Computed values

r2SCAN+rVV10 gives the band of the bend of OH bonded to Si (the lower in wavenumber of 2 such; one mode per cell) at the reacting site after the step O-H* + SiMe3(NMe2) → O-SiMe2(NMe2)* + CH4 on amorphous SiO2 with 4.1 OH/nm² (computational cell 1.5 nm² in area) (remark: one small patch, and a learned potential made the glass; noisy force constants; the product may have lower forms) a proportion of the band due to the named motion of 58 %.
LAK on r2SCAN geometries predicts that a Ga atom (bonded to 4 O at 1.80 to 1.90 Å) (the lower in coupling of 2 such) in low-density non-crystalline InGaZnO4 (mass density 5.53 g/cm³) (sample 1, generated by quenching, no defect introduced) (remark: such values missed their lab check; a learned potential made the glass) has a ⁷¹Ga quadrupole coupling C_Q (eQV_zz/h) of -22.6 MHz.
r2SCAN+rVV10 gives a free-standing (101) slab of polar orthorhombic (Pca21) HfO2 with 8 cation layers (P ∥ c, 2 × (O → 2 F) per face, 36 Å² cell) (remark: not checked against measurements; it may have no barrier to the lower form; only metastable) a mean cation Bader charge QB in cation layer 7 from the positively polarised surface of 2.69 e and a mean cation Bader charge QB in cation layer 8 from the positively polarised surface of 2.70 e.
r2SCAN+rVV10//rev-vdW-DF2 gives H–O bond scission of OH* to H* + O* over Ir(111) (remark: not checked against measurements) a ΔrE for separately adsorbed species of -0.29 eV.
PBEsol (partly with r2SCAN force constants) + T-matrix predicts that aluminum incorporated on the indium sublattice in zinc-blende AsIn [F-43m] (charge-neutral) (remark: not checked against measurements; the host's gap nearly or wholly closes in this functional) has a ν_res for phonon scattering of 2.3 THz.
r2SCAN+rVV10 predicts that a 4-atom Ni cluster on bare β-Si3N4(0001) (unreacted with the surface) (remark: this method missed its lab check; an atom lies within the surface; the surface is metastable, as it has a lower form) has an energy of the heaped or upright form less the flat-lying form of 0.93 eV.
r2SCAN gives F on N's site in a stack of monoclinic ZrO2(010) between TiN(001) electrodes with 5.5 more O per nm² (in the electrode's outer plane at interface 1, at a site bonded to 5 Ti, 9.2×10¹³ per cm²) (remark: one site in one model; not checked against measurements) a defect formation energy at the electrode Fermi level, referenced to F2 and N2 molecules of -2.33 eV.
LC-ωPBE-D3(BJ)/SMD//B3LYP-D4 with no outer waters gives the aqueous conversion of [AsO2(C2H3O2)(OH)]⁻ (distorted tetrahedral, singlet, ligand bound by 1 carboxyl O) to [As(C2H3O2)(OH)5]⁻ (octahedral, singlet, ligand bound by 1 carboxyl O) (balanced by liquid water; ligand, in any protonation state: acetate) (remark: not checked against measurements) a ΔG° at 25 °C of 24.9 kJ/mol.